First-principles data

optB86b-vdW gives a neutral germanium vacancy in orthorhombic Zr3Ge2SiN8 in Imm2 (28-atom cell, from the pure elements) (remark: doubtful: it includes the strain energy of another functional's geometry) a ΔEf of 3.16 eV.